Computed values

Task: estimate the DFT (r2SCAN) result for O substituting for B in CaPt3B (P4mm) (1 in 8) (remark: doubtful: a label or description may not fit the structure that was computed).
Answer: mean dopant-site bond length (CN = 5) 2.233 angstrom

Task: estimate the r2SCAN+D3(BJ) result for the Ge_As defect (5-fold site) in As₂S₃ (Pnma) (6.25% Ge substitution).
Answer: mean dopant-site bond length (CN = 5) 2.481 angstrom